Simulation summary

Q: What does r²SCAN+rVV10 give for V2NaKN4 (P21/m)?
A: The bulk modulus is 92 GPa.

Q: What does r²SCAN+U give for VMgO3 (I41/amd)?
A: The formation energy is -2.75 eV per atom.

Q: What does GGA-PBE give for YMgGa (Pnma)?
A: The computed band gap is 0.00 eV.

Task: estimate the HSE result for Bi2Pb2O4Te (I41/amd).
Answer: computed band gap 1.38 eV